Calculated properties

Ga₃PAs₂ in Pm, no. 6, V_As[0] defect (site 2 of 4), 24-atom supercell by rSCAN → computed HOMO-LUMO energy gap ΔEHL 0.000 eV
calcium orthovanadate in C2/m, no. 12, Te_V defect, site fraction 1/8 by DD-r2SCANH → computed HOMO-LUMO energy gap ΔEHL 3.438 eV, cell spin magnetic moment 1 μB, largest local spin magnetic moment μ_spin 0.346 μB
MgAl2O4 spinel in Fd-3m, Pd substituting for Al, 1 in 16 by r2SCAN meta-GGA → computed HOMO-LUMO energy gap ΔEHL 0.913 eV
In₆AlAs₄Sb₃ in Cm, no. 8, Sn_In defect (site 3 of 6), site fraction 1/18 by HSE06 hybrid DFT → computed HOMO-LUMO energy gap ΔEHL 0.000 eV
MoS₂Cl₃ in P2₁/c, no. 14, Mo_Cl[0] defect (site 3 of 3), 24-atom supercell by r2SCAN+rVV10 → computed HOMO-LUMO energy gap ΔEHL 0.000 eV
ordered K₀.₅Rb₀.₅UO₃ in Fm3̄m, no. 225, V_Rb[0] defect, 40-atom supercell by HSEsol → computed HOMO-LUMO energy gap ΔEHL 0.000 eV, cell spin magnetic moment 7 μB, largest local spin magnetic moment μ_spin 0.761 μB
La₂MoO₆ in I4₁/acd, no. 142, Pt_Mo defect, site fraction 1/4 by HSE06 hybrid DFT → computed HOMO-LUMO energy gap ΔEHL 1.544 eV, cell spin magnetic moment 2 μB, largest local spin magnetic moment μ_spin 0.615 μB
In2GaAlAs4 in Pm, O substituting for As (next to 1 Ga and 3 In), 1 in 16 by DFT-LDA → computed HOMO-LUMO energy gap ΔEHL 0.000 eV
InSb₅Se₄Te₅, In_Te[0] defect (site 3 of 5) in a sheet, 30-atom supercell by optB88-vdW → computed HOMO-LUMO energy gap ΔEHL 0.000 eV
Ga₄SnSb₂Te in I4̄2m, no. 121, Hg_Ga defect, site fraction 1/16 by WC → computed HOMO-LUMO energy gap ΔEHL 0.000 eV
stannite copper zinc germanium selenide in I4̄2m, no. 121, Hf_Cu defect, site fraction 1/8 by HSE06 hybrid DFT → computed HOMO-LUMO energy gap ΔEHL 0.000 eV
Ba2ZnSn in P21/m by SOGGA11 → computed HOMO-LUMO energy gap ΔEHL 0.000 eV
ZnSnAsSb in I212121 by r2SCAN-L → computed HOMO-LUMO energy gap ΔEHL 0.000 eV
Pb4S2SeTe in Pmm2, Sb substituting for Te, 1 in 4 by DFT (PBEsol) → computed HOMO-LUMO energy gap ΔEHL 0.000 eV
Ag₂Sn₃Se₈ in C2/m, no. 12, Al_Sn defect (site 2 of 2), site fraction 1/6 by rev-vdW-DF2 → computed HOMO-LUMO energy gap ΔEHL 0.000 eV
Sr₂B₂S₅ in P1, no. 1, B_S[0] defect (site 3 of 5), 36-atom supercell by DFT (PBEsol) → computed HOMO-LUMO energy gap ΔEHL 0.519 eV